Simulation summary

At the r²SCAN level, a hole trapped by its own lattice distortion in Mo$_4$ThRb$_4$O$_{16}$ (C2/c) shows a trapping energy E$_{trap}$ of 0.89 eV, a level energy relative to the VBM (E − E$_{VBM}$) of 2.58 eV and a distortion energy E$_{dist}$ of 1.69 eV.

According to r²SCAN, the (001) surface of ScMnZnS$_4$ (Imma) (top layer Mn$_2$S$_4$, then Zn) has an electron work function of 5.98 eV.

According to r²SCAN with HSE06 band edges, Ba on Hf's site in Ba2Hf3O8 (C2/m) (site 4h at 0 0.26 0.5) has an E$_{ZPL}$ (electron capture, initial charge -1) of 3.98 eV, a reorganization energy for electron capture by the q = -1 defect of 1.33 eV, an average vibrational quantum for electron capture by a centre of charge -1 of 48 meV, a lower bound on the Huang–Rhys factor S for electron capture in charge state -1 of 27.9, a classical ΔE$_b$ for nonradiative electron capture at charge -1 of 1.33 eV and a PL band maximum ħω_max for radiative capture of a CBM electron in charge state -1 of 2.66 eV.

At the HSE06 level, the (10-10) surface of LaPO4 (P6222) (ending in 2 O over 2 O and La2P2, from the bulk band edges) shows a CBM depth below vacuum of 1.37 eV.